Computed values

DFT (r2SCAN) gives Ba2GaAsP (space group Pmmn) a density of states N(E) averaged over approximately EF ± 0.4 eV of 0.271 states/eV per atom. r2SCAN0 gives a substitutional tellurium dopant (Te_{I}) (site 3 of 4) in I (space group C2) (site fraction 1/24) a theoretical occupied-unoccupied gap of 1.424 eV, a total magnetic moment per cell of 1 μ_B and a largest on-site spin moment of 0.548 μ_B. HISS gives HfTiV10 (space group C2/m) a volume per atom of 14.2 Å^3/atom. DFT (PBEsol) predicts that a neutral gallium monovacancy (V_{Ga}) in PdGaF6 (space group P-1) (32-atom supercell) has a density of states N(E) averaged over approximately EF ± 0.4 eV of 0.473 states/eV per atom. DFT (PBEsol) gives Sc3RhPd2Ga3 (space group P-62m) a density of states N(E) averaged over approximately EF ± 0.2 eV of 0.665 states/eV per atom. PBE0 predicts that Rb2HgSnTe4 (space group I-42m) has a theoretical largest gap near EF of 2.116 eV and a theoretical occupied-unoccupied gap of 2.116 eV. DFT (PBEsol) predicts that the (101) face of PtIn4 (space group P4/nbm) (t_film = 4.3 Å) (remark: doubtful) has a density of states N(E) averaged over approximately EF ± 0.2 eV of 0.485 states/eV per atom. hybrid DFT (HSE06) predicts that the (11-20) face of Ti2SnN (space group P6_3/mmc) (t_film = 7.8 Å) has a density of states N(E) averaged over approximately EF ± 0.2 eV of 0.362 states/eV per atom. HSE06+D3(BJ) predicts that Hf2TiSnTe8 (space group P2/m) has a theoretical electronic band gap of 0.00 eV. N12 predicts that MgCeCu2 (space group P63/mmc) has a density of states N(E) averaged over approximately EF ± 0.2 eV of 2.661 states/eV per atom. MACE-MPA-0 (machine-learned potential) predicts that BaAs3 (space group C2/m) has a heat of formation of -0.63 eV atom⁻¹. r2SCAN+rVV10 predicts that a germanium dopant on a chromium site (Ge_{Cr}) in Tl2Cr2PbO8 (space group R-3m) (site fraction 1/4) has a substitution energy E_sub of 4.44 eV.